[harmonic transition-state theory on rev-vdW-DF2] reaction Ir(EtCp)(chd)* → Ir(cyclo[CH2CHCHCHCHCH])(EtCp)* + H* on Ir(111) precovered with 5.6 CO per nm², 1.61 nm² cell, chd: 1,3-cyclohexadiene (remark: this method missed its lab check on clean surfaces' barriers; any barrier to entering the layer is left out; may be too fast, as any rise to the separated fragments isn't counted): log10 γ (reaction probability per gas-phase collision with the surface, no blocking by the layer, 300 °C) = -0.1
[harmonic transition-state theory on optB88-vdW//rev-vdW-DF2] reaction CuI* → Cu* + I* on Al-terminated θ-CuAl₂(001) precovered with 15.7 Al per nm², periodic surface cell of 1.46 square nanometres (remark: the same calculation in rev-vdW-DF2 missed its lab check on clean surfaces' barriers; the surface itself rearranges): log10 of the reactive sticking coefficient at 300 °C = 0.0
[harmonic transition-state theory on r²SCAN+rVV10//rev-vdW-DF2] the reaction Pt(CH2CHCH2)2* → Pt(CH2CHCH2)(CH2CHCH)* + H* on Si-terminated PtSi(011) (axes b < a < c) precovered with 17.7 Pt per nm², 1.58 nm² cell (remark: the same calculation in rev-vdW-DF2 missed its lab check on clean surfaces' barriers; DFT didn't follow the whole path; may be too fast, as any rise to the separated fragments isn't counted): log10 of the reactive sticking coefficient at 300 °C = 0.0
[harmonic transition-state theory on rev-vdW-DF2] the reaction MoI4* → MoI3* + I* on Si-terminated Mo3Si(110) precovered with 14.8 H per nm², 1.35 nm² cell (remark: this method missed its lab check on clean surfaces' barriers; the layer rearranges into a higher form than its reference, and a lower one may exist; may be too fast, as any rise to the separated fragments isn't counted): log10 γ (reaction probability per gas-phase collision with the surface, no blocking by the layer, 300 °C) = 0.0
[harmonic transition-state theory on RPBE//rev-vdW-DF2] SiHCl₃* → SiCl₃* + H* on Si-terminated tetragonal MoSi₂(112) with 16.9 preadsorbed Si atoms/nm², periodic surface cell of 1.24 square nanometres (remark: the layer has a lower arrangement that the search missed; the surface itself rearranges; counts from the reactant's rearranged layer; may be too fast, as any rise to the separated fragments isn't counted): log10 of the reactive sticking coefficient at 300 °C = -10.8
[harmonic transition-state theory on r²SCAN+rVV10//rev-vdW-DF2] TiBr₄* → TiBr₃* + Br* step on Al-terminated Al₃Ti(110) at a CH₃ precoverage of 7.1 nm⁻², periodic surface cell of 1.4 square nanometres (remark: the same calculation in rev-vdW-DF2 missed its lab check on clean surfaces' barriers; the layer has a lower arrangement that the search missed; the search may have missed a lower arrangement of the layer; the layer is metastable; getting through the layer probably has a higher barrier; may be too fast, as any rise to the separated fragments isn't counted): log10 γ (reaction probability per gas-phase collision with the surface, no blocking by the layer, 300 °C) = -10.4
[harmonic transition-state theory on RPBE//rev-vdW-DF2] surface reaction CH₃CH₂I(ads) → C₂H₅(ads) + I(ads) on Rh(111) precovered with 1.9 ethylcyclopentadienyl groups per nm², periodic surface cell of 1.57 square nanometres (remark: any barrier to entering the layer is left out): log10 γ (reaction probability per gas-phase collision with the surface, no blocking by the layer, 300 °C) = -5.2
[harmonic transition-state theory on r²SCAN+rVV10//rev-vdW-DF2] reaction H2* → 2 H* on Si-terminated IrSi(011) (axes b < a < c) precovered with 15.3 Si per nm², periodic surface cell of 1.57 square nanometres (remark: the same calculation in rev-vdW-DF2 missed its lab check on clean surfaces' barriers; the layer is metastable): log10 of the reactive sticking coefficient at 300 °C = -6.3